Computed values

formula & space group & system & theory & remark & refractive index n (λ = 1064 nm) & birefringence at 1064 nm \\
\hline
TaNbTe2I2 & Cm & gap: HSE06, wavelength: 1064, thickness: 500 & an independent-particle absorption spectrum (r2SCAN+rVV10, shifted to HSE06's gap) & on HSE06's gap & 5.15 & 0.482 \\